First-principles data

tetragonal CoFeLaB<sub>2</sub> (space group I-4m2), neutral La-on-Fe antisite defect (La<sub>Fe</sub>), 25-atom supercell, referenced to the pure elements by r2SCAN meta-GGA => defect formation enthalpy ΔH<sub>f</sub> 5.25 eV
orthorhombic Ti<sub>3</sub>NbO<sub>8</sub> (space group Pmm2), neutral Ti-site vacancy (V<sub>Ti</sub>) (site 2 of 3), 24-atom supercell, referenced to the pure elements by r2SCAN meta-GGA (remark: doubtful: a missing or small moment may come from starting with too little spin, or none) => defect formation enthalpy ΔH<sub>f</sub> 11.90 eV
rhombohedral ordered AlAs<sub>0.4</sub>Sb<sub>0.6</sub> (space group R3m), neutral As-on-Sb antisite defect (As<sub>Sb</sub>) (site 2 of 3), 40-atom supercell, referenced to the pure elements by SevenNet-0 (machine-learned potential) => defect formation enthalpy ΔH<sub>f</sub> -0.61 eV
monoclinic MoWZr<sub>2</sub>C<sub>4</sub> (space group P2/m), neutral Zr-site vacancy (V<sub>Zr</sub>) (site 1 of 2), 32-atom supercell, referenced to the pure elements by r²SCAN+SOC (remark: doubtful: it includes the strain energy of another functional's geometry) => defect formation enthalpy ΔH<sub>f</sub> 5.17 eV
rhombohedral AlScCl<sub>6</sub> (space group R3), neutral Cl-site vacancy (V<sub>Cl</sub>) (site 2 of 2), 32-atom supercell, referenced to the pure elements by MACE-MPA-0+D3(BJ) (machine-learned potential) => defect formation enthalpy ΔH<sub>f</sub> 2.89 eV
CsAgAu2Se2 (space group C2/m), neutral Cs vacancy, 36-atom cell, from the pure elements by DFT (PBEsol) => defect formation enthalpy ΔH<sub>f</sub> 3.14 eV
Sr3Ti2SnO9 (space group P-3m1), neutral O vacancy (next to 2 Ti), 30-atom cell, from the pure elements by r2SCAN meta-GGA => defect formation enthalpy ΔH<sub>f</sub> 6.27 eV
trigonal VTa<sub>5</sub>C<sub>3</sub> (space group P3m1), neutral Ta-site vacancy (v<sub>Ta</sub>) (site 2 of 5), 36-atom supercell, referenced to the pure elements by PET-OMAD-S (machine-learned potential) => defect formation enthalpy ΔH<sub>f</sub> 4.91 eV